Simulation summary

Formula & Symmetry & Functional & Formation energy [eV per atom] \\
\hline
Sr₂Co₂CP₂ & C2/m & PET-OMat-S (machine-learned potential) & -0.60 \\